Simulation summary

According to DFT-PBEsol, a (1 1 0) slab of tetragonal intermetallic Ru2Al3 [I4/mmm] (8.7 Å thin film) has a surface energy γ of 2.2 J/m².